Calculated properties

hydroxylated α-Al2O3(0001), with 15.3 bridging OH per nm², gain peak (mostly the bend of OH bonded to two Al and Ti; the higher in wavenumber of 2 such) in the infrared difference spectrum (after less before, reacting groups only, field normal to the surface, 20 cm-1 line width) of the step O-SiMe3* + TiCl4 → O-TiCl3* + SiMe3Cl (earlier: SiMe3(NMe2) binds at O-H and loses NMe2 as HNMe2), 1.4 nm² cell by r2SCAN+rVV10 (remark: such values missed their lab check in r2SCAN+rVV10; the product may have lower forms) => harmonic vibrational frequency 1140 cm^-1
diamond-cubic Ge, boron substitutional complexed with an antimony substitutional, at the measured lattice, charge 0, C3v symmetry, local vibrational mode: the 2nd highest of 2, mainly a stretch of Sb-B by HSE06 => ω_harm (64-site cell, 1 k-point) 489 cm^-1
α-cristobalite SiO2(101) with a single-silanol density of 4.9 nm⁻², band of the O-H stretch of OH bonded to Si (one mode per cell) at the reacting site after the step O-H* + SiH2I2 → O-SiH2I* + HI, 1.6 nm² per periodic cell by PBEsol (remark: such values missed their lab check in r2SCAN+rVV10; the product may have lower forms) => harmonic vibrational frequency 3735 cm^-1
adsorbate-free MgO(100), band of the antisymmetric C-H stretch of CH3 bonded to Mg and Si (mixed with the antisymmetric C-H stretch of CH3 bonded to Si; 2 modes per cell) at the reacting site after the step SiMe3(NMe2) → SiMe3* + NMe2*, 1.4 nm² per periodic cell by HSE06-D3(BJ) (remark: such values missed their lab check in r2SCAN+rVV10; the product may have lower forms) => harmonic freq. (intensity-weighted avg.) 3107 cm^-1
otherwise H-terminated Si0.25Ge0.75(001)-(2×1), band of the rock of BH2 bonded to two Si (mixed with the twist of BH2 bonded to two Si; one mode per cell) at the reacting site after the step B2H6(g) → BH3* + BH3(g) (at the two atoms of one dimer (bare Si and bare Si)), 2.5 nm² per periodic cell by r2SCAN+rVV10 (remark: the product may have lower forms) => harmonic vibrational frequency 579 cm^-1, ω_harm (D in place of H) 470 cm^-1
Si(100)-(2×1), with one H on each dimer atom, band of the antisymmetric C-H stretch of CH3 bonded to N (mixed with the antisymmetric C-H stretch of CH3 bonded to C; the higher in wavenumber of 2 such; 2 modes per cell) at the reacting site after the step Si-H* + Mo(NtBu)2(NMe2)2 → Si-Mo(NtBu)2(NMe2)* + HNMe2, 1.2 nm² cell by PBEsol (remark: the product may have lower forms) => harmonic freq. (intensity-weighted avg.) 3047 cm^-1
Ir(111), with a quarter layer of O in fcc hollows (2×2), band of the bend of CH bonded to two C and Ru (the 3rd highest in wavenumber of 7 such; one mode per cell) at the reacting site after the step RuCp2 → C10H9Ru* + H* (RuCp2 dissociates at a C-H bond of a ring), 1.0 nm² cell by PBEsol (remark: such values missed their lab check in r2SCAN+rVV10; the product may have lower forms) => harmonic vibrational frequency 1213 cm^-1
p(2×2)-O on Ru(0001) at a quarter monolayer in hcp hollows, band of the skeletal bend at N bonded to two C and two Ru (mixed with the rock of CH3 bonded to N; symmetric Ru-N stretch of N bonded to two C and two Ru; the highest in wavenumber of 3 such; one mode per cell) at the reacting site after the step Ti(NMe2)4 → Ti(NMe2)3* + NMe2*, 1.0 nm² per periodic cell by rev-vdW-DF2 (remark: such values missed their lab check in r2SCAN+rVV10; the product may have lower forms) => harmonic vibrational frequency 513 cm^-1